First-principles data

The (010) surface of In2AlAs2Sb (space group Imm2) (8.6 Å film) was studied in hybrid DFT (HSE06), where its calculated band-gap energy equals 1.32 eV.
Within DFT-PBE, a sheet of TaSnTe2Se2 is found to have a calculated band-gap energy of 0.00 eV.
Measurements on Ba0.5Sr0.5TiO3 (alloy, Pm-3m) find an optical gap of 3.2 eV (film, spin-coated at 8000 rpm on Si(100), annealed 850 C, reflectance Tauc plot). ordered Ba0.5Sr0.5TiO3 (space group Fm-3m) was studied in RPBE, where its calculated band-gap energy equals 1.77 eV.
Within DFT-PBE, InAlSbBi (space group R3m) is found to have a calculated band-gap energy of 0.00 eV.
The (0001) surface of AuAg2 (space group P-3m1) (14.5 Å film) was studied in DFT (r2SCAN), where its calculated band-gap energy equals 0.00 eV.
Within DFT (LDA), SnGe3 (space group P3m1) is found to have a calculated band-gap energy of 0.00 eV.
Mg5Zn3O8 (space group I4/mmm) was studied in DFT-PBEsol, where its calculated band-gap energy equals 1.98 eV.
Within RPBE, a (110) slab of ordered Sc0.5Al0.5N (about 8 Å thick ({100} on the underlying cubic axes), with Ga for the outermost Sc) is found to have a calculated band-gap energy of 1.37 eV.